Computed values

PBE run on ordered WSe1.75S0.25, atomically thin sheet finished: calculated minimum direct energy gap = 1.658 eV
MACE-MPA-0 (machine-learned potential) run on monoclinic Fe3Co3AsP2 (space group Pm) finished: heat of formation = -0.40 eV per atom
r²SCAN+D3(BJ) run on monoclinic ordered MoSe0.5Te1.5 (space group P21/m), +1.12% shear strain between [001] and [010] finished: ⟨d_NN⟩ = 2.667 angstrom, shortest Mo–neighbor distance in the first coordination shell = 2.509 angstrom, longest Mo–X distance (X = first-shell neighbor) = 2.865 angstrom
SevenNet-l3i5 (machine-learned potential) run on cubic manganese disilicide (space group Fm-3m) (remark: without LO-TO splitting) finished: highest optical phonon frequency at Γ = 347 cm^-1
PBE run on Ag2PbGeS4 (space group C2/m) finished: heat of formation = -0.15 eV per atom; vs lab value: Ag2PbGeS4 (phase not stated): formation enthalpy = -303.6 kJ/mol (298 K, saturated solid solution based on the compound, extrapolated from 240-290 C, EMF)
PET-MAD-S 1.6 (machine-learned potential) run on cubic ordered LiMg0.5Cd0.5 (space group Fm-3m) (remark: without LO-TO splitting) finished: highest optical phonon frequency at Γ = 349 cm^-1
PET-MAD-S 1.6 (machine-learned potential) run on cubic InMo3 (space group Fm-3m) finished: bulk modulus B_0 = 205 GPa
PBE+D3(BJ) run on In2SbBi (space group P4mm), +0.75% biaxial strain in the (001) plane finished: cell parameter a = 4.928 angstrom, cell parameter along the c axis = 14.11 angstrom, density ρ = 8.146 g/cm^3, ⟨d_NN⟩ = 3.076 angstrom, shortest Sb–neighbor distance in the first coordination shell = 3.036 angstrom, longest Sb–X distance (X = first-shell neighbor) = 3.060 angstrom
PBE+D3(BJ) run on orthorhombic dizinc stannate (space group Pbam), +1% biaxial strain in the (001) plane finished: calculated band gap = 1.33 eV
PBEsol run on monoclinic ordered Sn0.5Si0.5O2 (space group P2), -2% biaxial strain in the (001) plane finished: cell parameter a = 5.637 angstrom, lattice parameter b = 4.885 angstrom, cell parameter along the c axis = 9.433 angstrom, density ρ = 4.044 g/cm^3, ⟨d_NN⟩ = 1.715 angstrom, shortest O–neighbor distance in the first coordination shell = 1.607 angstrom
HSE06@PBE run on GaS (space group P-6m2), on the lattice of GaSe finished: calculated minimum direct energy gap = 1.602 eV; vs lab value: unstrained GaS (P63/mmc): smallest direct gap = 2.83 eV (single crystal, 298 K, peak position, possibly excitonic, reflection peak)
BLYP run on NbMo3S7Se (space group P3m1) (remark: doubtful) finished: density of states within about 0.4 eV of the Fermi energy = 0.193 states/eV per atom
PBEsol run on IrO2 (space group P42/mnm), -3% uniaxial strain along [110] finished: density of states within about 0.2 eV of the Fermi energy = 0.458 states/eV per atom, elastic strain energy = 15.29 meV per atom, stress along the uniaxial loading direction (positive for tension) = -15.88 GPa
PBE run on monoclinic ordered Ga0.75Al0.25N (space group Cm), +3% biaxial strain in the (100) plane finished: CBM effective mass = 0.17 m_e
WC run on orthorhombic Ta3WTiC5 (space group Imm2) (remark: doubtful: it includes the strain energy of another functional's geometry) finished: heat of formation = -0.59 eV per atom
PET-OMat-S (machine-learned potential) run on hcp elemental rhodium (space group P63/mmc), +2.4% uniaxial strain along [11-20], other dimensions held finished: elastic strain energy = 10.33 meV per atom, stress along the uniaxial loading direction (positive for tension) = 8.889 GPa